Simulation summary

Calculations on monoclinic Ga2O7SiSr2 (space group P21, #4) with DFT (r2SCAN) yield a bulk modulus of 99 GPa.
Calculations on orthorhombic Al2Si (space group Pmma, #51) with DFT (r2SCAN) yield a ρ of 2.61 g/cm3, an E_hull (compound itself excluded from the hull) of 28 meV/atom, a crystal binding energy relative to isolated atoms of 3.92 eV atom⁻¹ and a density of states at the Fermi level of 0.24 per eV per atom.
With DFT (r2SCAN), we obtain for monoclinic BGa6 (space group C2/m, #12) a ρ of 5.50 g/cm3, an E_hull (compound itself excluded from the hull) of 80 meV/atom, a crystal binding energy relative to isolated atoms of 3.24 eV atom⁻¹ and a density of states at the Fermi level of 0.28 per eV per atom.
Calculations on orthorhombic Al2MgO4 (space group Cmcm, #63) with DFT (r2SCAN) yield a net magnetic moment μ of 0.00 μB per atom.
With DFT (r2SCAN), we obtain for hexagonal CmB2 (space group P6/mmm, #191) a ΔEf of -0.42 eV atom⁻¹.
With DFT (PBEsol), we obtain for tetragonal Be3CoO (space group P-4m2, #115) a ΔEf of -1.18 eV atom⁻¹.
Calculations on MgVCrCuZnSn (space group C2/m) with DFT (r2SCAN) yield an atomic volume of 16.0 Å³ per atom.
Calculations on the (001) facet of tetragonal Al2GaIr4 (space group I4/mmm, #139) with DFT (r2SCAN) yield a surface energy per unit area of 2.14 J m⁻².
With r2SCAN+rVV10, we obtain for pyrite-type NiS2 (space group Pa-3) a calculated direct gap Eg^dir of 0.90 eV.
Calculations on hexagonal BeGe5Mn6Nb6 (space group P-62m, #189) with r2SCAN+rVV10 yield an atomic volume of 14.9 Å³ per atom.
With DFT (r2SCAN), we obtain for monoclinic GaLi2Mn2Te5 (space group Cc, #9) a bulk modulus of 30 GPa.
Calculations on tetragonal Hg2Te5Zn3 (space group I-42d, #122) with r2SCAN+rVV10 yield a ρ of 6.72 g/cm3, an E_hull (compound itself excluded from the hull) of 5 meV/atom and a crystal binding energy relative to isolated atoms of 2.28 eV atom⁻¹.
Calculations on HfNbFe3Cu (space group R3m) with DFT (r2SCAN) yield a net magnetic moment μ of 0.00 μB per atom.
With DFT (r2SCAN), we obtain for BaAl(BO3)F2 (space group P63/m) a shear elastic modulus of 44 GPa and a Young's modulus (Y) of 111 GPa.
With DFT (r2SCAN), we obtain for NbV5In2 (space group P-4m2) (remark: the magnetic order is undecided) a net magnetic moment μ of 0.10 μB per atom.
Calculations on monoclinic BiSrTe4Tl3 (space group Cm, #8) with HSE06 with spin-orbit coupling yield a calculated band gap of 0.34 eV.